Calculated properties

At the LAK on r2SCAN geometries level, a Ga atom (bonded to 4 O; 3.12 Å from the defect) at interstitial H (charge +1; as a hydroxyl; nearest metals Ga at 2.5 Å, Ga at 2.5 Å, Ga at 2.8 Å, Ga at 2.8 Å and In at 3.0 Å) in amorphous 1:4:1 indium-gallium-zinc oxide (remark: such values missed their lab check; a learned potential made the glass) shows a ⁷¹Ga quadrupolar coupling constant C_Q of 5.0 MHz.